First-principles data

We ran rev-vdW-DF2 on the reaction HCOOH* → CHOH* + O* on Ru(0001) precovered with 3.1 Me-amd per nm² (1.59 nm² cell, Me-amd: N,N'-dimethylacetamidinate) (remark: this method missed its lab check on clean surfaces' barriers) and found that its forward barrier E_a,fwd, referenced to the adsorbed reactant is 0.83 eV and its E_TS relative to the gas-phase reactant is 0.36 eV.
When the reaction Al(N(CH3)2)I2* → AlI2* + N(CH3)2* on Al/Cu-terminated θ-CuAl2(101) is calculated with optB88-vdW//rev-vdW-DF2 (remark: the same calculation in rev-vdW-DF2 missed its lab check), the forward barrier E_a,fwd, referenced to the adsorbed reactant is 0.62 eV and the E_TS relative to the gas-phase reactant is -1.76 eV.
We ran rev-vdW-DF2 on the elementary step Ti(CH3)Cl* → TiCl* + CH3* over Si/Ti-terminated C54-TiSi2(131) with lattice axes ordered a < b < c (remark: this method missed its lab check; the surface itself rearranges) and found that its forward barrier E_a,fwd, referenced to the adsorbed reactant is 1.29 eV.
We ran rev-vdW-DF2 on the reaction Ni(Me-amd)2* → Ni(CH3NC(CH3)NCH2)(Me-amd)* + H* on Al/Ni-terminated NiAl(110) precovered with 21.9 Ni per nm² (1.64 nm² cell, Me-amd: N,N'-dimethylacetamidinate) (remark: this method missed its lab check on clean surfaces' barriers; the surface itself rearranges; the program warned about an electronic state) and found that its forward barrier E_a,fwd, referenced to the adsorbed reactant is 0.61 eV.
We ran rev-vdW-DF2 on loss of one O atom from adsorbed CH3O to the surface, forming CH3* and O*, on Al-terminated Ni2Al3(10-11) (remark: this method missed its lab check) and found that its forward barrier E_a,fwd, referenced to the adsorbed reactant is 1.60 eV.
We ran RPBE//rev-vdW-DF2 on the reaction (EtCp)* → cyclo[C(CHCH3)CHCHCHCH]* + H* on Co/Si-terminated CoSi2(110) and found that its forward barrier E_a,fwd, referenced to the adsorbed reactant is 0.58 eV.
When the dissociation of adsorbed CH3OH into adsorbed CH2OH and H on Mo/Si-terminated tetragonal MoSi2(110) is calculated with rev-vdW-DF2 (remark: this method missed its lab check; the barrier may be too low, as DFT didn't follow the whole path), the forward barrier E_a,fwd, referenced to the adsorbed reactant is 1.29 eV and the E_TS relative to the gas-phase reactant is 0.41 eV.
When the reaction CHCHCHCHC* → CCHCHCHC* + H* on Si-terminated Mo5Si3(110) is calculated with rev-vdW-DF2 (remark: this method missed its lab check), the forward barrier E_a,fwd, referenced to the adsorbed reactant is 0.70 eV.
We ran r²SCAN+rVV10//rev-vdW-DF2 on the reaction CH3CH2OH* → CH2CH2OH* + H* on Ir(111) precovered with 1.9 (Cp) per nm² (1.61 nm² cell) (remark: the same calculation in rev-vdW-DF2 missed its lab check on clean surfaces' barriers; the layer has a lower arrangement that the search missed) and found that its forward barrier E_a,fwd, referenced to the adsorbed reactant is 0.75 eV and its E_TS − E(separately adsorbed products) is 1.03 eV.
When CO(ads) → C(ads) + O(ads) on Ti5Si3(0001) with Si/Ti termination is calculated with optB88-vdW//rev-vdW-DF2 (remark: the same calculation in rev-vdW-DF2 missed its lab check; the program warned about an electronic state), the forward barrier E_a,fwd, referenced to the adsorbed reactant is 0.91 eV and the E_TS relative to the gas-phase reactant is -1.62 eV.
We ran RPBE//rev-vdW-DF2 on the reaction CH3NH* → CH3N* + H* on Si-terminated HfSi(210) (axes b < c < a) and found that its forward barrier E_a,fwd, referenced to the adsorbed reactant is 0.97 eV.
We ran r²SCAN+rVV10//rev-vdW-DF2 on the reaction SiH3Cl* → SiH2Cl* + H* on Si-terminated PtSi(011) (axes b < a < c) precovered with 6.3 Cl per nm² (1.58 nm² surface supercell) (remark: the same calculation in rev-vdW-DF2 missed its lab check on clean surfaces' barriers) and found that its forward barrier E_a,fwd, referenced to the adsorbed reactant is 0.70 eV and its E_TS relative to the gas-phase reactant is 0.42 eV.
When the reaction chd* → cyclo[CH2CHCHCHCHCH]* + H* on Mo(110) precovered with 5.3 I per nm² (1.12 nm² cell, chd: 1,3-cyclohexadiene) is calculated with optB88-vdW//rev-vdW-DF2 (remark: the same calculation in rev-vdW-DF2 missed its lab check on clean surfaces' barriers; the layer rearranges into a higher form than its reference, and a lower one may exist), the forward barrier E_a,fwd, referenced to the adsorbed reactant is 0.17 eV and the transition-state energy relative to that on the clean surface, both referenced to the gas phase is 2.16 eV.
When the reaction Ru(cyclo[CCHCHCHCH])(Cp)* → Ru(Cp)* + cyclo[CCHCHCHCH]* on Al/Ru-terminated RuAl(110) is calculated with RPBE//rev-vdW-DF2 (remark: an adsorbate's ring lies on the surface, and has nearly left its metal; the barrier may be too low, as DFT didn't follow the whole path), the forward barrier E_a,fwd, referenced to the adsorbed reactant is 0.74 eV.
When the reaction Hf(cyclo[CCHCHCHCH])Cl* → Hf(cyclo[CCHCHCHCH])* + Cl* on Hf/N-terminated HfN(100) is calculated with r²SCAN+rVV10//rev-vdW-DF2 (remark: the same calculation in rev-vdW-DF2 missed its lab check), the forward barrier E_a,fwd, referenced to the adsorbed reactant is 1.27 eV.
We ran r²SCAN+rVV10//rev-vdW-DF2 on the reaction Rh(C2H4)2(acac)* → Rh(C2H4)2* + acac* on Rh(100) (acac: acetylacetonate) (remark: the same calculation in rev-vdW-DF2 missed its lab check; DFT didn't follow the whole path) and found that its forward barrier E_a,fwd, referenced to the adsorbed reactant is 0.91 eV and its E_TS relative to the gas-phase reactant is -2.83 eV.
We ran RPBE//rev-vdW-DF2 on the reaction Ni(iPr-amd)2* → Ni(iPr-amd)* + iPr-amd* on Ni/Si-terminated NiSi(111) precovered with 3.9 Cl per nm² (1.54 nm² cell, iPr-amd: N,N'-diisopropylacetamidinate) (remark: the surface itself rearranges; the layer rearranges into a higher form than its reference, and a lower one may exist; an adsorbed state may be short-lived; the saddle has no imaginary mode on a rigid slab; the search may have missed a lower arrangement of the layer; the reactant is unbound in this method, so this means little) and found that its forward barrier E_a,fwd, referenced to the adsorbed reactant is 0.88 eV.
We ran RPBE//rev-vdW-DF2 on the surface reaction CCHCHCHC(ads) → CCHCHCC(ads) + H(ads) on IrAl(110) (Al/Ir termination, Al precoverage 15.6 nm⁻²) (1.02 nm² surface supercell) (remark: the surface itself rearranges) and found that its forward barrier E_a,fwd, referenced to the adsorbed reactant is 2.09 eV, its E_TS − E(separately adsorbed products) is 1.09 eV and its transition-state energy relative to that on the clean surface, both referenced to the gas phase is 0.28 eV.
When the reaction SiF4* → SiF3* + F* on Si-terminated ZrSi2(021) (axes c < a < b) is calculated with optB88-vdW//rev-vdW-DF2 (remark: the same calculation in rev-vdW-DF2 missed its lab check; DFT didn't follow the whole path), the forward barrier E_a,fwd, referenced to the adsorbed reactant is 0.26 eV and the E_TS relative to the gas-phase reactant is -0.02 eV.
When the surface reaction SiH2I2(ads) → SiH2I(ads) + I(ads) on CoSi(100) (Co/Si termination, Co precoverage 20.5 nm⁻²) (1.17 nm² surface supercell) is calculated with r²SCAN+rVV10//rev-vdW-DF2 (remark: the same calculation in rev-vdW-DF2 missed its lab check on clean surfaces' barriers; the energy of spin polarization is rev-vdW-DF2's; an adsorbed state may be short-lived; it may split as it lands; the slab's lower magnetic state isn't used; further bonds break past the saddle), the forward barrier E_a,fwd, referenced to the adsorbed reactant is 0.09 eV.
We ran RPBE//rev-vdW-DF2 on the decomposition of Co(CO)3(NO)* to Co(CO)3* + NO* on CH3-covered Al/Co-terminated CoAl(110) at 4.4 CH3/nm² (0.91 nm² surface supercell) (remark: the layer rearranges into a higher form than its reference, and a lower one may exist; the barrier may be too high, as the path starts above the reactants' lowest state; the saddle has no imaginary mode on a rigid slab) and found that its forward barrier E_a,fwd, referenced to the adsorbed reactant is 0.62 eV.
We ran optB88-vdW//rev-vdW-DF2 on the reaction Ti(cyclo[CCHCHCHCH])* → Ti* + cyclo[CCHCHCHCH]* on Al-terminated γ-TiAl(110) precovered with 15.3 Al per nm² (1.37 nm² surface supercell) (remark: the same calculation in rev-vdW-DF2 missed its lab check on clean surfaces' barriers; the surface itself rearranges; the layer rearranges into a higher form than its reference, and a lower one may exist; the barrier may be far too high, as the path may not begin at the reactant's lowest pose; only an estimate, as no saddle converged) and found that its forward barrier E_a,fwd, referenced to the adsorbed reactant is 2.43 eV.